Calculated properties

- zincblende indium phosphide, carbon interstitial defect, charge state +2: HSE06 (remark: from a small supercell, whose images affect the defect strongly) d(C–P) to the closest P atom 1.59 Å, k_stretch(C–P) for the nearest P 47.5 eV/Å², d(C–In) to the closest In atom 2.25 Å, k_stretch(C–In) for the nearest In 8.0 eV/Å², interatomic distance r between C and its 2nd–4th closest In atoms 3.18 Å, k_stretch(C–In) for the 2nd–4th closest In atoms to C -0.2 eV/Å²